fully oxygen-covered TiN(111), with the O adatoms extending the N sublattice and a third of them carrying H, N atom (bonded to 2 H, and to Ti of the surface) of intact adsorbed NH2, coverage = 1.08/nm2 / r²SCAN ΔSCF on r²SCAN+rVV10 geometries (remark: its lab check passed, but had no case like this; an idealized termination; at best metastable, as a reacted form is lower; a bond of the surface opens) / N 1s CLS in the initial-state approximation, relative to the substrate peak: 0.05 eV